Simulation summary

Q: What does r2SCAN+D3(BJ) give for SiH₂Br₂ [C2/c, monoclinic] (at 6 GPa)?
A: The atomic volume is 16.2 Å³ per atom.

Q: What does optPBE-vdW give for CdHg₂Se₃ [F222, orthorhombic] (remark: doubtful: it includes the strain energy of another functional's geometry)?
A: The ΔH_f is -0.02 eV per atom.

Task: estimate the optB88-vdW result for TiCo₆Ge₆ [P6/mmm, hexagonal] (-2.25% uniaxial strain along [0001], other dimensions held).
Answer: electronic DOS in a window of about ±0.4 eV centered on the Fermi energy 0.712 states/eV per atom

Q: What does GGA-PBEsol give for HfTi2N3 [C2/m] (-1% biaxial strain in the (010) plane)?
A: The electronic DOS in a window of about ±0.4 eV centered on the Fermi energy is 0.379 states/eV per atom, the strain energy per atom is 4.492 meV/atom and the mean in-plane stress σ_∥ (positive = tensile) is -7.201 GPa.